With transition-state theory on r2SCAN+rVV10, we obtain for the reaction O-H* + Hf(NMe2)4 → O-Hf(NMe2)3* + HNMe2 (Hf(NMe2)4 = tetrakis(dimethylamido)hafnium) at a full inhibitor layer of dichlorodimethylsilane (bound by SiMe2Cl2 + H* → SiC2H6Cl* + HCl; 2.8 per nm²), less one molecule per cell, on amorphous SiO$_{2}$ surface with an OH density of 4.1 nm⁻² (1.45 nm² surface unit cell, gas-phase pressure of 10 Pa) (remark: not checked against measurements; one patch of a glass that a learned potential made; the slab has a lower form; with estimated vibrations) a Arrhenius activation energy of desorption of the gaseous product (250 °C) of 0.53 eV, a log10 of the prefactor of desorption of the gaseous product in s⁻¹ (250 °C) of 16.8 and a log10 of the rate constant of desorption of the gaseous product in s⁻¹ (250 °C) of 11.7.
With transition-state theory on optB88-vdW//r2SCAN+rVV10, we obtain for the reaction C2H3O2* + H2O → AcOH + OH* at a full inhibitor layer of acetic acid (bound by AcOH + OH* → C2H3O2* + H2O; 3.9 per nm²) on amorphous Ta$_{2}$O$_{5}$ surface with an OH density of 4.7 nm⁻² (1.27 nm² surface unit cell, gas-phase pressure of 10 Pa) (remark: r2SCAN+rVV10 missed its lab check on layers' densities and losses; one patch of a glass that a learned potential made; the reference surface relaxed to a lower form; the slab has a lower form) a Arrhenius activation energy of desorption of the gaseous product (250 °C) of 1.41 eV, a log10 of the rate constant of desorption of the gaseous product in s⁻¹ (250 °C) of 4.3 and a log10 of the reaction probability per collision (250 °C) of -4.8.
Calculations on the reaction N-H* + SiH3Cl → N-SiH3* + HCl on amorphous Si3N4 with 4.3 NH2 and 4.3 NH per nm² (1.16 nm² cell, gas at 10 Pa) with transition-state theory on HSE06-D3(BJ)//r2SCAN+rVV10 (remark: not checked against measurements; its edge-sharing tetrahedra may be unusually reactive; one patch of a glass that a learned potential made; the adsorbed by-product has given its proton to another atom; the slab has a lower form) yield a Arrhenius activation energy of desorption of the gaseous product (250 °C) of 1.02 eV and a log10 of the rate constant of desorption of the gaseous product in s⁻¹ (250 °C) of 6.6.
Calculations on the reaction O-H* + GeCl4 → O-GeCl3* + HCl on amorphous Al2O3 with 7.2 OH per nm² (1.11 nm² cell, gas at 10 Pa) with transition-state theory on rev-vdW-DF2//r2SCAN+rVV10 (remark: not checked against measurements; one patch of a glass that a learned potential made; the slab has a lower form) yield a Arrhenius activation energy of desorption of the gaseous product (250 °C) of 0.30 eV and a log10 of the rate constant of desorption of the gaseous product in s⁻¹ (250 °C) of 11.5.
With transition-state theory on optB88-vdW//r2SCAN+rVV10, we obtain for the reaction Mo-[C3H7Si]* + MoCl5 → Mo-MoCl4* + [C3H7Si]Cl at a full inhibitor layer of trichloro(propyl)silane (bound by Si(nPr)Cl3 → SiC3H7* + 3 Cl*; 2.0 per nm²) on bare Mo(110) (1.54 nm² cell, gas at 10 Pa) (remark: not checked against measurements; other bonds change too; with estimated vibrations) a Arrhenius activation energy of desorption of the gaseous product (400 °C) of 1.73 eV and a log10 of the rate constant of desorption of the gaseous product in s⁻¹ (400 °C) of 6.0.
Calculations on the reaction O-H* + HfCpCl3 → O-Hf(C5H5)Cl2* + HCl (HfCpCl3 = trichloro(cyclopentadienyl)hafnium) on amorphous TiO$_{2}$ surface with an OH density of 4.1 nm⁻² (1.46 nm² surface unit cell, gas-phase pressure of 10 Pa) with transition-state theory on HSE06-D3(BJ)//r2SCAN+rVV10 (remark: not checked against measurements; one patch of a glass that a learned potential made; with estimated vibrations) yield a Arrhenius activation energy of desorption of the gaseous product (250 °C) of 0.46 eV and a log10 of the rate constant of desorption of the gaseous product in s⁻¹ (250 °C) of 11.5.
Calculations on the reaction Mo(cht)(CO)3 → Mo(cht)(CO)2* + CO (Mo(cht)(CO)3 = tricarbonyl(cycloheptatriene)molybdenum) on TiN(111), with a full layer of O in the places of the next N, and H on one O in three (0.93 nm² cell, gas at 10 Pa) with transition-state theory on optB88-vdW//r2SCAN+rVV10 (remark: not checked against measurements) yield a Arrhenius activation energy of desorption of the gaseous product (250 °C) of 0.27 eV and a log10 of the rate constant of desorption of the gaseous product in s⁻¹ (250 °C) of 11.9.
Calculations on the reaction [C4H10O3P]H* + Hf(NMe2)4 → [C4H10O3P]Hf(NMe2)3* + HNMe2 (Hf(NMe2)4 = tetrakis(dimethylamido)hafnium) at a full inhibitor layer of butylphosphonic acid (bound by BuPO3H2 + OH* → PC4H10O3* + H2O; 4.5 per nm²), less one molecule per cell, on hydroxylated monoclinic ZrO2(-111), with 4.5 bridging OH per nm² (1.33 nm² cell, gas at 10 Pa) with transition-state theory on optB88-vdW//r2SCAN+rVV10 (remark: not checked against measurements; a chelated product may be lower; the reference layer relaxed to a lower form; with estimated vibrations) yield a Arrhenius activation energy of desorption of the gaseous product (250 °C) of 0.84 eV and a log10 of the rate constant of desorption of the gaseous product in s⁻¹ (250 °C) of 11.4.
With transition-state theory on r2SCAN+rVV10, we obtain for the reaction O-H* + MoCl5 → O-MoCl4* + HCl at a full inhibitor layer of (dimethylamino)trimethylsilane (bound by SiMe3(NMe2) + H* → SiC3H9* + C2H7N; 2.7 per nm²), less one molecule per cell, on amorphous WO3 with 4.1 OH per nm² (a model of tungsten's native oxide) (1.46 nm² cell, gas at 10 Pa) (remark: not checked against measurements; a product has no bond to the surface, and might desorb; a surface atom is drawn up, over an unknown barrier; may be too low, as electrons probably enter the slab's coarsely sampled conduction band; one patch of a glass that a learned potential made; with estimated vibrations) a Arrhenius activation energy of desorption of the gaseous product (400 °C) of 0.29 eV, a log10 of the prefactor of desorption of the gaseous product in s⁻¹ (400 °C) of 14.7 and a log10 of the rate constant of desorption of the gaseous product in s⁻¹ (400 °C) of 12.5.
Calculations on the reaction O-H* + MoO2Cl2 → O-MoO2Cl* + HCl at a full inhibitor layer of acetic acid (bound by AcOH + OH* → C2H3O2* + H2O; 5.7 per nm²), less one molecule per cell, on wurtzite CoO(0001) with 5.7 bridging OH per nm² (a model of native cobalt oxide) (1.40 nm² surface unit cell, gas-phase pressure of 10 Pa) with transition-state theory on r2SCAN+rVV10 (remark: not checked against measurements; with estimated vibrations) yield a Arrhenius activation energy of desorption of the gaseous product (400 °C) of 0.46 eV, a log10 of the prefactor of desorption of the gaseous product in s⁻¹ (400 °C) of 15.0 and a log10 of the rate constant of desorption of the gaseous product in s⁻¹ (400 °C) of 11.6.
With transition-state theory on r2SCAN+rVV10, we obtain for the reaction O-H* + SiMe2(nBu)(NMe2) → O-SiMe2(nBu)* + HNMe2 (SiMe2(nBu)(NMe2) = butyl(dimethylamino)dimethylsilane) on amorphous HfO$_{2}$ surface with an OH density of 6.7 nm⁻² (1.19 nm² surface unit cell, gas-phase pressure of 10 Pa) (remark: not checked against measurements; one patch of a glass that a learned potential made) a Arrhenius activation energy of desorption of the gaseous product (250 °C) of 0.75 eV, a log10 of the prefactor of desorption of the gaseous product in s⁻¹ (250 °C) of 16.5 and a log10 of the rate constant of desorption of the gaseous product in s⁻¹ (250 °C) of 9.3.
With transition-state theory on HSE06-D3(BJ)//r2SCAN+rVV10, we obtain for the reaction NH2* + aniline → NHPh* + NH3 on amorphous Si$_{2}$N$_{2}$O functionalized with NH$_{2}$ at 1.7/nm², OH at 3.4/nm² and NH at 3.4/nm² (1.18 nm² surface unit cell, gas-phase pressure of 10 Pa) (remark: not checked against measurements; its edge-sharing tetrahedra may be unusually reactive; one patch of a glass that a learned potential made; the slab has a lower form) a Arrhenius activation energy of desorption of the gaseous product (250 °C) of 0.29 eV and a log10 of the rate constant of desorption of the gaseous product in s⁻¹ (250 °C) of 12.1.